First-principles data

r2SCAN run on Ta2RuNiSi2 in R3m, (11-20) surface, 4.1 Å film finished: ⟨dNN⟩ = 2.360 Å, distance between the top and bottom atomic planes of the slab = 2.198 Å, minimum nearest-neighbour distance = 2.307 Å
r2SCAN+rVV10 run on orthorhombic MgPb2S3(100) in Immm, orthorhombic, 7.9 Å film finished: calculated minimum vertical band gap = 1.960 eV
rVV10 run on rhombohedral LaAuSTe in R-3m, rhombohedral, ultrathin sheet, 1 layer finished: work function Φ = 5.02 eV
OFR2 run on tetragonal Hf2Pt9Bi in P4/mmm, tetragonal, Hf(Pt)× (site 3 of 4), 24-atom cell, from the pure elements (remark: doubtful: it includes the strain energy of another functional's geometry) finished: E_form = 0.50 eV
r2SCAN run on CoAsTe in P213 finished: volume = 17.9 Å^3/atom
PBEsol run on monoclinic ZrSn3S6Te2 in Cm, monoclinic, P(S) (site 2 of 4), 1 in 12 finished: DOS within ~0.4 eV of EF = 0.252 states/eV per atom
r2SCAN-L run on tetragonal ZrPd2Au in I4/mmm, tetragonal finished: DOS within ~0.2 eV of EF = 0.342 states/eV per atom, average vF = 5.736 10⁵ m/s
PBEsol run on Fe5Rh in P-3m1, neutral Fe vacancy (site 3 of 3), 36-atom cell, Fe-rich finished: E_form = 2.04 eV
HSEsol run on tetragonal Pt4Cu3Sn in I4/mmm, tetragonal, v(Cu)× (next to 4 Cu and 8 Pt), 32-atom cell finished: DOS within ~0.4 eV of EF = 0.282 states/eV per atom
r2SCAN run on tetragonal Ca2Pd4Ga3Sb in P-4m2, tetragonal, Ca(Pd)× (site 1 of 3), 30-atom cell finished: average outward displacement of the defect's nearest neighbors = 0.279 Å, maximum displacement of a host atom from its unrelaxed position = 0.291 Å
HSE06 run on Zn2Sn2AsSb3 in C2 finished: calculated Eg = 0.37 eV
optB88-vdW run on tetragonal La5CS4(110) in I4/m, tetragonal, 6.4 Å film (remark: doubtful: it includes the strain energy of another functional's geometry) finished: surface energy per unit area = 0.99 J/m²